At the r2SCAN level, substitutional Sr on the Eu site (10-fold site) in Eu3Pt2 (#148) (substitution level 1/18) shows an energy of substitution of 0.4 eV.

At the mBEEF level, substitutional Zn on the Cu site in CuSbF6 (#163) (substitution level 1/6) (remark: doubtful: it includes the strain energy of another functional's geometry) shows an energy of substitution of -1.3 eV.

At the r2SCAN level, Pd substituting for Ti in TiAl2 (I41/amd) (1 in 8) shows an energy of substitution of 0.2 eV.

At the r2SCAN level, substitutional I on the Te site (site 2 of 7) in CdHg6Te7 (#8) (substitution level 1/21) (remark: doubtful) shows an energy of substitution of 0.0 eV.

According to PBEsol, substitutional Ni on the Zn site in Ag5ZnSb (#123) (substitution level 1/4) has an energy of substitution of 0.9 eV.

At the BEEF-vdW level, substitutional Si on the P site (site 3 of 6) in In5Al2NP6 (#1) (substitution level 1/12) (remark: doubtful: it includes the strain energy of another functional's geometry) shows an energy of substitution of 2.2 eV.

According to PET-OMat-S (machine-learned potential), substitutional C on the B site in Sc2Rh4Pt2B (#139) (substitution level 1/4) has an energy of substitution of 1.2 eV.

According to HSE06, substitutional In on the Ti site (site 1 of 2) in D024 TiPt3 (substitution level 1/8) (remark: doubtful: it includes the strain energy of another functional's geometry) has an energy of substitution of 2.4 eV.